Within r2SCAN, hexagonal Ti4GaSn in P-6m2, #187 (under biaxial strain of -4.5% in the (11-20) plane) is found to have a density of states within about 0.2 eV of the Fermi energy of 0.852 states/eV per atom, a strain energy Es of 59.92 meV per atom and an average in-plane normal stress (+ tensile, − compressive) of -13.84 GPa.
Within WC, trigonal Ca2Au2PSb in P3m1, #156 (under 4 GPa) is found to have a density of states within about 0.2 eV of the Fermi energy of 0.053 states/eV per atom.
Within HISS, trigonal CdIr2Sn2 in P-3m1, #164 (under biaxial strain of +3% in the (0001) plane) is found to have a density of states within about 0.2 eV of the Fermi energy of 0.340 states/eV per atom, a strain energy Es of 26.10 meV per atom and an average in-plane normal stress (+ tensile, − compressive) of 6.897 GPa.
Within TM, rhombohedral V4Mo in R-3m, #166 (under 12 GPa) is found to have a density of states within about 0.2 eV of the Fermi energy of 1.333 states/eV per atom.
Within HSE06, tetragonal V2Pt3Zn in P4/mmm, #123 (-1.5% uniaxial deformation along [001]) is found to have a density of states within about 0.2 eV of the Fermi energy of 0.339 states/eV per atom, a strain energy Es of 2.886 meV per atom and a uniaxial stress (tension positive) of -4.775 GPa.
tetragonal W4Ru in I4/mmm, #139 was studied in BEEF-vdW, where its density of states within about 0.2 eV of the Fermi energy equals 1.190 states/eV per atom.
Within HSE06, hexagonal Zr6NiGa2 in P-62m, #189 (under 2 GPa) (remark: doubtful: the k-mesh, or the interpolation on it, may be too coarse) is found to have a density of states within about 0.2 eV of the Fermi energy of 0.892 states/eV per atom.
orthorhombic Ir3Zn in Cmmm, #65 was studied in vdW-DF-cx, where its density of states within about 0.2 eV of the Fermi energy equals 0.839 states/eV per atom and its average Fermi velocity equals 4.684 10⁵ m/s.
cubic TiCu2Al in Fm-3m, #225 (under biaxial strain of +2% in the (110) plane, other dimensions fixed) was studied in HSE06, where its density of states within about 0.2 eV of the Fermi energy equals 0.345 states/eV per atom, its average Fermi velocity equals 6.341 10⁵ m/s, its strain energy Es equals 10.75 meV per atom and its average in-plane normal stress (+ tensile, − compressive) equals 6.005 GPa.
hexagonal MnPtGa in P63/mmc, #194 was studied in HSE06, where its density of states within about 0.2 eV of the Fermi energy equals 0.266 states/eV per atom, its spin polarization P close to the Fermi level equals -10.06 % and its maximum atom-resolved spin moment equals 4.315 Bohr magnetons.
cubic PtPdNi4 in F-43m, #216 (cell parameters taken from MnPdNi4) was studied in mBEEF, where its density of states within about 0.2 eV of the Fermi energy equals 0.939 states/eV per atom, its spin polarization P close to the Fermi level equals -70.87 % and its maximum atom-resolved spin moment equals 0.759 Bohr magnetons.
Within AM05, trigonal ordered W0.25Mo0.75N in P3m1, #156 is found to have a density of states within about 0.2 eV of the Fermi energy of 0.670 states/eV per atom.